Computed values

antipolar orthorhombic (Pbca) HfO2 with Y on 6.25% of the cation sites and compensating vacancies on 1.56% of the O sites, with the dopants filling adjacent cation planes in turn, normal to the polar phase's b axis (Hf30Y2O63 supercell, cell shape and volume relaxed to zero stress) was studied in r2SCAN+rVV10, where its smallest of the three pseudocubic lattice parameters equals 5.009 Å, its intermediate pseudo-cubic cell parameter equals 5.074 Å and its longest pseudocubic lattice constant equals 5.235 Å.

monoclinic (P21/c) Hf0.5Zr0.5O2 (clamped to the polar phase's (011) plane at -2% biaxial strain, in its own lowest orientation, one quasi-random Hf16Zr16O64 cell) was studied in r2SCAN+rVV10 (remark: not checked against measurements), where its smallest of the three pseudocubic lattice parameters equals 5.135 Å, its intermediate pseudo-cubic cell parameter equals 5.145 Å and its longest pseudocubic lattice constant equals 5.387 Å.

Within r2SCAN+rVV10, ZrO2 + 6.25 at.% Al (cation basis), orthorhombic Pbca, antipolar, with 1.56% of O sites empty to balance the dopant charge (polar-phase (001) in-plane lattice, ε∥ = -3%, this phase in its lowest-energy epitaxial orientation, single quasirandom Zr30Al2O63 supercell) (remark: not checked against measurements) is found to have a smallest of the three pseudocubic lattice parameters of 4.892 Å, an intermediate pseudo-cubic cell parameter of 5.099 Å and a longest pseudocubic lattice constant of 5.277 Å.

antipolar orthorhombic (Pbca) HfO2 with Zr on 50% of the cation sites, with the dopants filling adjacent cation planes in turn, normal to the polar phase's c axis (Hf16Zr16O64 supercell, cell shape and volume relaxed to zero stress) was studied in LDA, where its smallest of the three pseudocubic lattice parameters equals 4.967 Å, its intermediate pseudo-cubic cell parameter equals 5.016 Å and its longest pseudocubic lattice constant equals 5.194 Å.

Within HSE06, O-deficient, Cd-doped monoclinic HfO2 (P21/c), 6.25% of cation sites holding Cd and 3.12% of O sites empty for charge neutrality (σ = 0, single SQS configuration, Hf30Cd2O62) (remark: not checked against measurements) is found to have a smallest of the three pseudocubic lattice parameters of 5.146 Å, an intermediate pseudo-cubic cell parameter of 5.164 Å and a longest pseudocubic lattice constant of 5.319 Å.

antipolar orthorhombic (Pbca) ZrO2 with Y on 12.5% of the cation sites and compensating vacancies on 3.12% of the O sites, with the dopants filling adjacent cation planes in turn, normal to the polar phase's a axis (stress-free, Zr28Y4O62 cell) was studied in r2SCAN+rVV10, where its smallest of the three pseudocubic lattice parameters equals 5.094 Å, its intermediate pseudo-cubic cell parameter equals 5.128 Å and its longest pseudocubic lattice constant equals 5.264 Å.

La-Ta co-doped m-Hf0.5Zr0.5O2 (P21/c), 3.12 cat% La and 3.12 cat% Ta (σ = 0, single SQS configuration, Hf15Zr15LaTaO64) was studied in HSE06 (remark: not checked against measurements), where its smallest of the three pseudocubic lattice parameters equals 5.157 Å, its intermediate pseudo-cubic cell parameter equals 5.197 Å and its longest pseudocubic lattice constant equals 5.329 Å.

t-phase ZrO2 (P42/nmc) with 3.12% Sr (cation-site basis) and 1.56% compensating O vacancies (O-site basis) (polar-phase (001) in-plane lattice, ε∥ = 0%, this phase in its lowest-energy epitaxial orientation, single quasirandom Zr31SrO63 supercell) was studied in r2SCAN+rVV10 (remark: not checked against measurements), where its smallest of the three pseudocubic lattice parameters equals 5.066 Å, its intermediate pseudo-cubic cell parameter equals 5.098 Å and its longest pseudocubic lattice constant equals 5.281 Å.

Within PBEsol, tetragonal (P42/nmc) HfO2 (clamped to the polar phase's (111) plane at 0% biaxial strain, in its own lowest orientation) (remark: not checked against measurements) is found to have a smallest of the three pseudocubic lattice parameters of 5.042 Å, an intermediate pseudo-cubic cell parameter of 5.043 Å and a longest pseudocubic lattice constant of 5.175 Å.

t-phase HfO2 (P42/nmc) with 6.25% Gd (cation-site basis) and 1.56% compensating O vacancies (O-site basis) (polar-phase (001) in-plane lattice, ε∥ = +1%, this phase in its lowest-energy epitaxial orientation, single quasirandom Hf30Gd2O63 supercell) was studied in r²SCAN (remark: not checked against measurements; the tetragonal cell is distorted, and is tetragonal only on average), where its smallest of the three pseudocubic lattice parameters equals 5.100 Å, its intermediate pseudo-cubic cell parameter equals 5.184 Å and its longest pseudocubic lattice constant equals 5.320 Å.

antipolar orthorhombic (Pbca) ZrO2 with Gd on 18.8% of the cation sites and compensating vacancies on 4.69% of the O sites (stress-free, one quasi-random Zr26Gd6O61 cell) was studied in PBEsol (remark: not checked against measurements; the antipolar phase is strongly distorted; a more distorted form of the stress-free antipolar phase is lower), where its smallest of the three pseudocubic lattice parameters equals 5.098 Å, its intermediate pseudo-cubic cell parameter equals 5.157 Å and its longest pseudocubic lattice constant equals 5.256 Å.

Within LDA, Hf0.5Zr0.5O2 + 18.8 at.% Fe (cation basis), orthorhombic Pbca, antipolar, with 4.69% of O sites empty to balance the dopant charge (σ = 0, single SQS configuration, Hf13Zr13Fe6O61) (remark: not checked against measurements) is found to have a smallest of the three pseudocubic lattice parameters of 4.946 Å, an intermediate pseudo-cubic cell parameter of 5.003 Å and a longest pseudocubic lattice constant of 5.153 Å.